DFT results

| crystal | case | theory | remark | result |
|---|---|---|---|---|
| hydroxylated α-cristobalite SiO2(101) (single silanols, 4.9 OH/nm²) | C atom (in C13H17HfO4; bonded to O and 3 C) of the adsorbed product of the step O-Hf(MeCp)2(OMe)* + O3 → O-Hf(MeCp)(OMe)(MeCpO3)* (earlier: Hf(MeCp)2Me(OMe) binds at O-H and loses Me as CH4), surface coverage 0.61 nm⁻² | PBEsol ΔSCF on r2SCAN+rVV10 geometries | its lab check passed, but had no case like this; the product may have lower forms | C 1s XPS binding energy referred to the vacuum level of the surface before adsorption and calibrated to a single measured peak 292.16 eV |
| Si(100)-(2×1), with one OH and one H on each dimer, and every OH on the same side of the row | C atom (in CH3; bonded to 3 H, and to Si of the surface) of reacted AlMe3 (split into C2H7AlO (with OH from the slab, on O) and CH3 (on Si)), coverage 0.85 per nm² | HSE06 ΔSCF on r2SCAN+rVV10 geometries | its lab check passed, but had no case like this; other products may be lower | C 1s XPS binding energy referred to the vacuum level of the surface before adsorption and calibrated to a single measured peak 288.39 eV |
| bare Ru(0001) slab | C atom (in C8H20N2Si; bonded to 3 H and C; C-C 1.53 Å; one of 3 alike) of reacted SiH2(NHtBu)2 (split into C8H21N2Si (on Ru) and H (on Ru)), surface coverage 0.63 nm⁻² | RPBE ΔSCF on r2SCAN+rVV10 geometries | its lab check passed, but had no case like this; other products may be lower; a charge-transfer final state, so the main line may lie higher | C 1s core-level binding energy relative to EF (calibrated against one experimental peak) 284.74 eV |
| bare Mo(110) slab | C atom (bonded to H, N and C, and to 2 Mo of the surface) of intact adsorbed pyridine, surface coverage 0.89 nm⁻² | r2SCAN ΔSCF on r2SCAN+rVV10 geometries | its lab check passed, but had no case like this | C 1s core-level binding energy relative to EF (calibrated against one experimental peak) 285.12 eV |
| a-HfO2 functionalized with OH at 6.7 groups/nm² | C atom (bonded to 3 H and C) of intact adsorbed MeCHO, surface coverage 0.84 nm⁻² | r2SCAN ΔSCF on r2SCAN+rVV10 geometries | its lab check passed, but had no case like this; one small patch, and a learned potential made the glass; a bond of the surface opens | C 1s XPS binding energy referred to the vacuum level of the surface before adsorption and calibrated to a single measured peak 289.58 eV |